Computed values

HSE06 predicts that NiGe in F-43m (remark: doubtful: it includes the strain energy of another functional's geometry) has a relative energy E_rel (reference: P213 structure) of 567.8 meV/atom. MACE-MPA-0 (machine-learned potential) gives CO in #216 (remark: doubtful: it includes the strain energy of another functional's geometry) a relative energy E_rel (reference: P213 structure) of 2586 meV/atom.